First-principles data

| crystal | symmetry | theory | theoretical band gap [eV] |
|---|---|---|---|
| trigonal V2SnPtS8 | P3m1 | r2SCAN0 | 1.0 |